Simulation summary

Within r2SCAN+rVV10 on r2SCAN geometries, an extra Ru atom in amorphous Ge2As3Se5 (Fermi level at mid-gap) (remark: not checked against measurements; a learned potential made the glass; the guest binds to a flaw of the glass in some cells) is found to have a most stable charge state of 0.00 e. Within TASK, near-interfacial Si-site C in the SiO₂/4H-SiC(1-100) system (4H-SiC, 0.3 Å in from interface 2, bonding 3 C + 1 O) (remark: one site in one model; a metastable level in HSE06; includes a wider rearrangement of the stack; the same calculation in HSE06 missed its lab check) is found to have a transition level above valence band of 4H-SiC (+2/+1) of 0.63 eV. interstitial H in amorphous In-Hf-Zn oxide (In:Hf:Zn = 3:1:2) (18 sampled sites that can trap electrons, Fermi level at the conduction band minimum) was studied in DFT-r2SCAN (remark: a learned potential made the glass; not checked against measurements), where its share of sites whose stable charge is +1 equals 100 %. polar orthorhombic (Pca21) HfO₂ with Mg on 3.12% of the cation sites and W on 3.12% of the cation sites (σ = 0, one Hf₃₀MgWO₆₄ SQS supercell, coherent polarization reversal with polar/spacer layer exchange) was studied in r2SCAN+rVV10 (remark: this method missed its lab check; real films switch at far lower fields), where its intrinsic coercive field from the path's steepest slope (forward) equals 12.8 MV/cm and its intrinsic coercive field from the path's steepest slope (backward) equals 12.9 MV/cm.